Computed values

amorphous InGaZnO4 of low density (5.53 g/cm³), O atom (neighbours Ga at 1.80 Å (which has 4 O), In at 2.13 Å (5 O), In at 2.20 Å (5 O); 2.74 Å from the defect) at an O vacancy (charge 0; the missing O was bonded to 2 In and 2 Ga; nearest metals Ga at 1.8 Å, In at 1.9 Å, Ga at 2.4 Å, In at 2.6 Å and Ga at 3.4 Å), 1 eV broadening, energy scale calibrated to ZnO's measured peak by LAK with a full core hole on r2SCAN geometries (remark: not checked against measurements; a learned potential made the glass) -> O K-edge σ_abs at peak 1 of 3 1.17 Mb, O K-edge XAS peak cross-section (peak 2 of 3) 0.97 Mb, σ_peak (O K-edge XAS, peak 3 of 3) 0.40 Mb